First-principles data

HSE06 run on orthorhombic Sc₃Se₂S (001) [Immm], 17.1 Å slab finished: calculated band gap = 0.0 eV
PET-OMAD-S (machine-learned potential) run on monoclinic Sn₃Te₂S₂ [C2/m] finished: lowest zone-centre optic mode frequency (negative when imaginary) = 51.21 cm⁻¹
PBEsol run on tetragonal Zr₄TiIn₃ (100) [I4/mmm], 6.5 Å slab finished: surface energy = 1.6 J m⁻²
HSE06+D3 run on orthorhombic GaSBr [Pmn2₁], Al_{Ga} defect, 1 in every 8 substituted finished: calculated largest gap near E_F = 3.475 eV, calculated energy gap between occupied and unoccupied states = 3.475 eV